Computed values

PBE predicts that Cu$_{6}$AlSn in Pmm2 has a mean distance from Al to its 12 nearest neighbours of 2.650 Å.